Relaxed structures from a DFT study of these cases:
- solid Zn(C18H24N3)2 (C18H24N3 has SMILES CC(C)(C)c1cccc([N-]c2cccc(C(C)(C)C)n2)n1); molecular crystal
- gaseous Zn(C18H24N3)2 (C18H24N3 has SMILES CC(C)(C)c1cccc([N-]c2cccc(C(C)(C)C)n2)n1)

They can include metastable forms, forms that only their symmetry keeps from distorting, and reference structures, such as a clean host or a free molecule. Many lattices were held, and may come from another functional.

The crystal (Zn(C18H24N3)2), relaxed in rev-vdW-DF2 with the lattice free:
{"group": "P2_1", "cell": {"a": 13.02, "b": 20.314, "c": 13.059, "beta": 90.08}, "sites": [["C", "2a", 0.0063, 0.1977, 0.4541], ["C", "2a", 0.0112, 0.4123, 0.8312], ["C", "2a", 0.0114, 0.6828, 0.6494], ["C", "2a", 0.0122, 0.1034, 0.6911], ["C", "2a", 0.0215, 0.4124, 0.4098], ["C", "2a", 0.0224, 0.6582, 0.0189], ["C", "2a", 0.0249, 0.6687, 0.3563], ["C", "2a", 0.0409, 0.6589, 0.4713], ["C", "2a", 0.0452, 0.8506, 0.1303], ["C", "2a", 0.0475, 0.2, 0.0296], ["C", "2a", 0.0503, 0.3411, 0.2629], ["C", "2a", 0.0537, 0.2228, 0.6672], ["C", "2a", 0.0572, 0.8365, 0.7483], ["C", "2a", 0.0651, 0.3958, 0.7299], ["C", "2a", 0.0675, 0.9682, 0.1874], ["C", "2a", 0.0701, 0.4323, 0.0164], ["C", "2a", 0.0768, 0.6319, 0.6753], ["C", "2a", 0.0844, 0.7551, 0.8857], ["C", "2a", 0.0846, 0.9064, 0.6047], ["C", "2a", 0.0871, 0.4382, 0.911], ["C", "2a", 0.0877, 0.3791, 0.3431], ["C", "2a", 0.1161, 0.9904, 0.4652], ["C", "2a", 0.1245, 0.5962, 0.5952], ["C", "2a", 0.1277, 0.6671, 0.0009], ["C", "2a", 0.1286, 0.6881, 0.3083], ["C", "2a", 0.1383, 0.4629, 0.0841], ["C", "2a", 0.1601, 0.716, 0.9347], ["C", "2a", 0.1637, 0.9359, 0.5315], ["C", "2a", 0.1641, 0.1948, 0.0167], ["C", "2a", 0.1948, 0.1468, 0.9316], ["C", "2a", 0.2017, 0.8796, 0.4614], ["C", "2a", 0.2088, 0.17, 0.1189], ["C", "2a", 0.2094, 0.2631, 0.9922], ["C", "2a", 0.2216, 0.4991, 0.0486], ["C", "2a", 0.2347, 0.5042, 0.9418], ["C", "2a", 0.2402, 0.9662, 0.9122], ["C", "2a", 0.2509, 0.5091, 0.5582], ["C", "2a", 0.2559, 0.9646, 0.5904], ["C", "2a", 0.2578, 0.5066, 0.4504], ["C", "2a", 0.2808, 0.2252, 0.3915], ["C", "2a", 0.3048, 0.1462, 0.5355], ["C", "2a", 0.3128, 0.892, 0.049], ["C", "2a", 0.3283, 0.4632, 0.4082], ["C", "2a", 0.3287, 0.1083, 0.3535], ["C", "2a", 0.3353, 0.7136, 0.5814], ["C", "2a", 0.3386, 0.9457, 0.9692], ["C", "2a", 0.344, 0.166, 0.4289], ["C", "2a", 0.3661, 0.6621, 0.5192], ["C", "2a", 0.3701, 0.5873, 0.9185], ["C", "2a", 0.3705, 0.7243, 0.1875], ["C", "2a", 0.3796, 0.4267, 0.5763], ["C", "2a", 0.3799, 0.3549, 0.7337], ["C", "2a", 0.3831, 0.006, 0.0247], ["C", "2a", 0.3884, 0.6042, 0.2274], ["C", "2a", 0.3895, 0.4226, 0.4698], ["C", "2a", 0.4115, 0.748, 0.6372], ["C", "2a", 0.4123, 0.3865, 0.1572], ["C", "2a", 0.4163, 0.9147, 0.8963], ["C", "2a", 0.4246, 0.625, 0.8456], ["C", "2a", 0.4359, 0.6621, 0.1688], ["C", "2a", 0.4365, 0.6494, 0.0532], ["C", "2a", 0.4415, 0.8361, 0.7636], ["C", "2a", 0.4465, 0.3879, 0.6509], ["C", "2a", 0.4509, 0.3424, 0.2289], ["C", "2a", 0.4547, 0.173, 0.7897], ["C", "2a", 0.4588, 0.1823, 0.4305], ["C", "2a", 0.4703, 0.6453, 0.513], ["C", "2a", 0.4775, 0.4234, 0.0941], ["C", "2a", 0.4787, 0.937, 0.2982], ["C", "2a", 0.4845, 0.6768, 0.8804], ["C", "2a", 0.4906, 0.69, 0.9855], ["C", "2a", 0.491, 0.8348, 0.4045], ["H", "2a", 0.0034, 0.1189, 0.9305], ["H", "2a", 0.0053, 0.404, 0.0458], ["H", "2a", 0.0088, 0.3103, 0.8871], ["H", "2a", 0.0092, 0.3738, 0.6766], ["H", "2a", 0.0166, 0.1079, 0.7749], ["H", "2a", 0.0263, 0.2112, 0.2903], ["H", "2a", 0.0298, 0.0121, 0.2197], ["H", "2a", 0.0299, 0.2703, 0.6344], ["H", "2a", 0.0405, 0.5628, 0.3281], ["H", "2a", 0.0528, 0.4425, 0.4714], ["H", "2a", 0.0534, 0.9719, 0.4166], ["H", "2a", 0.0564, 0.2386, 0.4749], ["H", "2a", 0.0603, 0.2294, 0.7507], ["H", "2a", 0.0855, 0.031, 0.512], ["H", "2a", 0.0894, 0.0903, 0.6629], ["H", "2a", 0.0905, 0.8601, 0.0609], ["H", "2a", 0.0931, 0.6198, 0.7554], ["H", "2a", 0.0964, 0.44, 0.6923], ["H", "2a", 0.0989, 0.8331, 0.1897], ["H", "2a", 0.0999, 0.3149, 0.2097], ["H", "2a", 0.1051, 0.9825, 0.1153], ["H", "2a", 0.1199, 0.6952, 0.225], ["H", "2a", 0.1256, 0.4584, 0.1666], ["H", "2a", 0.1272, 0.9517, 0.2417], ["H", "2a", 0.1281, 0.3603, 0.7412], ["H", "2a", 0.1305, 0.2107, 0.6371], ["H", "2a", 0.1371, 0.8569, 0.4197], ["H", "2a", 0.1578, 0.7344, 0.3419], ["H", "2a", 0.1649, 0.097, 0.9459], ["H", "2a", 0.1671, 0.1632, 0.8559], ["H", "2a", 0.1707, 0.3831, 0.3546], ["H", "2a", 0.1753, 0.0106, 0.414], ["H", "2a", 0.1771, 0.1212, 0.1389], ["H", "2a", 0.1834, 0.2808, 0.9166], ["H", "2a", 0.1842, 0.6351, 0.038], ["H", "2a", 0.1862, 0.2998, 0.0497], ["H", "2a", 0.1864, 0.6496, 0.3218], ["H", "2a", 0.1868, 0.9899, 0.9661], ["H", "2a", 0.1901, 0.2041, 0.1816], ["H", "2a", 0.1988, 0.2123, 0.3932], ["H", "2a", 0.1996, 0.9238, 0.8788], ["H", "2a", 0.2089, 0.5384, 0.4045], ["H", "2a", 0.2228, 0.1329, 0.5306], ["H", "2a", 0.2314, 0.0032, 0.6446], ["H", "2a", 0.2405, 0.8408, 0.506], ["H", "2a", 0.2417, 0.7234, 0.918], ["H", "2a", 0.2461, 0.098, 0.3432], ["H", "2a", 0.2542, 0.727, 0.5888], ["H", "2a", 0.2567, 0.899, 0.4047], ["H", "2a", 0.257, 0.0015, 0.8503], ["H", "2a", 0.2608, 0.9116, 0.108], ["H", "2a", 0.2754, 0.5237, 0.0993], ["H", "2a", 0.2758, 0.8491, 0.0127], ["H", "2a", 0.2791, 0.1432, 0.9282], ["H", "2a", 0.293, 0.1655, 0.1135], ["H", "2a", 0.2931, 0.2687, 0.4407], ["H", "2a", 0.2939, 0.7192, 0.1524], ["H", "2a", 0.294, 0.2604, 0.9909], ["H", "2a", 0.2982, 0.9267, 0.6334], ["H", "2a", 0.3011, 0.2386, 0.3126], ["H", "2a", 0.3069, 0.5974, 0.2077], ["H", "2a", 0.3085, 0.6345, 0.4759], ["H", "2a", 0.3101, 0.987, 0.5357], ["H", "2a", 0.3126, 0.1874, 0.5901], ["H", "2a", 0.324, 0.0275, 0.0751], ["H", "2a", 0.3255, 0.3195, 0.6993], ["H", "2a", 0.3291, 0.3923, 0.149], ["H", "2a", 0.3355, 0.391, 0.7784], ["H", "2a", 0.3367, 0.4607, 0.3249], ["H", "2a", 0.3461, 0.1036, 0.5674], ["H", "2a", 0.36, 0.7324, 0.2704], ["H", "2a", 0.3616, 0.12, 0.2779], ["H", "2a", 0.3666, 0.0633, 0.382], ["H", "2a", 0.3835, 0.8748, 0.087], ["H", "2a", 0.3936, 0.6138, 0.3103], ["H", "2a", 0.402, 0.313, 0.2783], ["H", "2a", 0.4073, 0.7682, 0.1543], ["H", "2a", 0.4078, 0.0444, 0.9704], ["H", "2a", 0.4083, 0.1278, 0.7971], ["H", "2a", 0.4141, 0.2129, 0.8298], ["H", "2a", 0.4173, 0.6143, 0.7637], ["H", "2a", 0.4268, 0.9108, 0.2454], ["H", "2a", 0.4292, 0.5578, 0.2107], ["H", "2a", 0.4296, 0.3278, 0.7875], ["H", "2a", 0.4314, 0.9618, 0.3565], ["H", "2a", 0.4386, 0.856, 0.4619], ["H", "2a", 0.4437, 0.3885, 0.4349], ["H", "2a", 0.4437, 0.8079, 0.3486], ["H", "2a", 0.4456, 0.4578, 0.0385], ["H", "2a", 0.4493, 0.9932, 0.0732], ["H", "2a", 0.4582, 0.186, 0.7079], ["H", "2a", 0.4591, 0.2988, 0.5564], ["H", "2a", 0.464, 0.2316, 0.9868], ["H", "2a", 0.4743, 0.2075, 0.1748], ["H", "2a", 0.48, 0.4751, 0.7456], ["H", "2a", 0.4946, 0.604, 0.4654], ["N", "2a", 0.0163, 0.2472, 0.0953], ["N", "2a", 0.1052, 0.6094, 0.4961], ["N", "2a", 0.1165, 0.8013, 0.8156], ["N", "2a", 0.1208, 0.8697, 0.6824], ["N", "2a", 0.1683, 0.4725, 0.8767], ["N", "2a", 0.1924, 0.5472, 0.6215], ["N", "2a", 0.3054, 0.5382, 0.8845], ["N", "2a", 0.3117, 0.469, 0.6173], ["N", "2a", 0.378, 0.5993, 0.0198], ["N", "2a", 0.3789, 0.8728, 0.8259], ["N", "2a", 0.3811, 0.7979, 0.7016], ["N", "2a", 0.4882, 0.2323, 0.37], ["Zn", "2a", 0.2492, 0.5124, 0.7505], ["Zn", "2a", 0.2492, 0.8282, 0.7571]]}

A free molecule (36 C, 48 H, 6 N and 1 Zn atoms), relaxed in rev-vdW-DF2:
91
pbc="F F F"
H 2.025 -2.501 -4.382
H -5.303 -0.847 -0.987
H 0.782 5.498 -1.517
H 0.838 -3.776 4.248
H 0.895 -1.664 -2.311
H -2.86 -0.32 -0.883
H 1.364 3.384 -2.747
H -1.258 -3.228 2.971
H 3.057 -0.86 -5.959
H -6.285 -2.435 0.671
H -0.359 5.388 0.687
H 2.974 -2.635 3.691
H 3.327 4.037 -5.879
H 3.312 3.467 -4.186
H 1.793 3.545 -5.108
H 2.65 0.76 -7.524
H 2.904 2.505 -7.773
H 1.384 1.918 -7.045
H 4.847 0.641 -6.177
H 5.091 1.73 -4.789
H 5.087 2.385 -6.45
H -6.671 -4.748 3.41
H -6.651 -4.47 1.654
H -6.963 -3.113 2.774
H -3.026 -4.934 2.593
H -4.334 -5.53 1.542
H -4.411 -5.816 3.303
H -3.475 -2.985 4.216
H -4.85 -3.907 4.898
H -5.095 -2.248 4.286
H -1.958 4.185 3.677
H -2.107 4.992 2.101
H -0.53 4.945 2.939
H -2.99 2.142 2.746
H -2.271 1.279 1.367
H -3.097 2.838 1.106
H -0.756 2.055 3.959
H 0.716 2.714 3.193
H -0.013 1.207 2.582
H 2.274 1.184 1.221
H 4.02 1.376 1.504
H 2.918 1.094 2.88
H 5.446 -0.523 2.153
H 4.799 -2.159 2.403
H 4.431 -0.859 3.574
H 3.766 -2.096 0.049
H 4.532 -0.494 -0.142
H 2.792 -0.689 -0.454
N 1.88 1.3 -3.636
N -3.066 -2.483 1.718
C 1.984 -1.43 -4.169
C -4.67 -1.305 -0.223
C 0.539 4.524 -1.083
C 0.86 -3.031 3.448
C 1.359 -0.974 -3.021
C -3.322 -1.009 -0.172
C 0.869 3.373 -1.781
C -0.308 -2.748 2.758
C 2.56 -0.513 -5.053
C -5.223 -2.198 0.706
C -0.102 4.47 0.163
C 2.069 -2.389 3.141
C 1.327 0.417 -2.777
C -2.533 -1.623 0.832
C 0.539 2.137 -1.187
C -0.238 -1.781 1.732
C 2.482 0.851 -4.749
C -4.382 -2.77 1.662
C -0.406 3.223 0.713
C 2.087 -1.436 2.12
N 0.718 0.853 -1.621
N -1.194 -1.301 0.879
N -0.075 2.106 0.041
N 0.951 -1.153 1.459
C 2.867 3.319 -5.181
C 2.472 1.756 -7.09
C 4.621 1.642 -5.782
C -6.375 -4.032 2.626
C -4.111 -5.092 2.528
C -4.55 -3.191 4.116
C -1.444 4.371 2.722
C -2.449 2.276 1.796
C -0.239 2.2 2.997
C 3.119 0.832 1.83
C 4.569 -1.087 2.505
C 3.619 -1.013 0.192
C 3.102 1.892 -5.689
C -4.868 -3.764 2.721
C -1.126 3.029 2.048
C 3.343 -0.686 1.674
Zn -0.018 0.006 -0.004

A free molecule (36 C, 48 H, 6 N and 1 Zn atoms), relaxed in rev-vdW-DF2:
91
pbc="F F F"
H 2.405 -2.616 -4.178
H -5.224 -1.121 -1.242
H 0.626 5.424 -1.754
H 0.75 -3.599 4.401
H 1.08 -1.752 -2.241
H -2.8 -0.528 -1.067
H 1.375 3.289 -2.852
H -1.297 -3.186 3.001
H 3.514 -0.997 -5.723
H -6.245 -2.623 0.472
H -0.635 5.354 0.385
H 2.866 -2.396 3.907
H 2.697 3.501 -6.707
H 1.669 3.123 -5.292
H 1.611 2.083 -6.737
H 5.066 0.614 -6.304
H 4.659 2.052 -7.268
H 3.611 0.618 -7.342
H 5.158 2.099 -4.227
H 3.768 3.128 -3.802
H 4.757 3.511 -5.243
H -3.022 -4.917 2.69
H -4.27 -5.609 1.624
H -4.42 -5.784 3.394
H -5.216 -2.176 4.115
H -3.581 -2.88 4.161
H -4.965 -3.787 4.843
H -7 -3.178 2.585
H -6.703 -4.761 3.338
H -6.613 -4.597 1.57
H -2.34 4.206 3.337
H -2.434 4.943 1.723
H -0.904 4.995 2.646
H -3.238 2.085 2.438
H -2.41 1.201 1.136
H -3.282 2.713 0.768
H -1.073 2.142 3.773
H 0.413 2.83 3.059
H -0.223 1.27 2.476
H 2.15 1.285 1.231
H 3.868 1.564 1.603
H 2.7 1.297 2.927
H 5.33 -0.241 2.414
H 4.737 -1.891 2.705
H 4.252 -0.557 3.792
H 3.837 -1.977 0.3
H 4.544 -0.354 0.073
H 2.833 -0.64 -0.321
N 2.071 1.196 -3.586
N -3.075 -2.527 1.656
C 2.312 -1.541 -4.008
C -4.616 -1.514 -0.424
C 0.402 4.459 -1.291
C 0.785 -2.886 3.573
C 1.579 -1.071 -2.935
C -3.278 -1.182 -0.333
C 0.823 3.296 -1.917
C -0.356 -2.677 2.814
C 2.933 -0.634 -4.877
C -5.191 -2.359 0.536
C -0.309 4.428 -0.083
C 1.982 -2.209 3.301
C 1.481 0.329 -2.746
C -2.523 -1.71 0.742
C 0.511 2.072 -1.288
C -0.269 -1.751 1.753
C 2.785 0.733 -4.632
C -4.381 -2.848 1.563
C -0.59 3.192 0.504
C 2.018 -1.298 2.243
N 0.768 0.779 -1.656
N -1.196 -1.347 0.831
N -0.171 2.065 -0.098
N 0.908 -1.088 1.514
C 2.276 2.685 -6.097
C 4.231 1.233 -6.67
C 4.328 2.694 -4.642
C -4.101 -5.104 2.588
C -4.646 -3.115 4.03
C -6.387 -4.092 2.522
C -1.781 4.375 2.404
C -2.65 2.205 1.514
C -0.509 2.269 2.835
C 2.972 0.997 1.902
C 4.459 -0.826 2.745
C 3.637 -0.897 0.383
C 3.409 1.817 -5.515
C -4.892 -3.783 2.663
C -1.375 3.022 1.806
C 3.266 -0.515 1.831
Zn -0.025 -0.033 -0.048
